Simulation summary

We ran RPBE on rescaled r²SCAN geometries on fluorine trapped by the boron vacancy in TiB₂ in No. 191 (F next to 3 Ti and 4 B) (remark: not checked against measurements) and found that its ZPE-uncorrected E_bind(F_i–vacancy) with attraction taken as positive is 3.36 eV and its Eb(F–vacancy) for interstitial F (positive = bound, incl. r²SCAN ZPE) is 3.37 eV. We ran PBEsol on rescaled r²SCAN geometries on fluorine trapped by the cobalt vacancy in CoSi₂ in No. 225 (F next to 2 Si) (remark: not checked against measurements) and found that its ZPE-uncorrected E_bind(F_i–vacancy) with attraction taken as positive is 1.17 eV and its Eb(F–vacancy) for interstitial F (positive = bound, incl. r²SCAN ZPE) is 1.16 eV. When fluorine trapped by the silicon vacancy in VSi₂ in No. 180 (F next to 2 V and 4 Si) is calculated with PBEsol on rescaled r²SCAN geometries (remark: not checked against measurements), the ZPE-uncorrected E_bind(F_i–vacancy) with attraction taken as positive is 3.11 eV and the Eb(F–vacancy) for interstitial F (positive = bound, incl. r²SCAN ZPE) is 3.14 eV.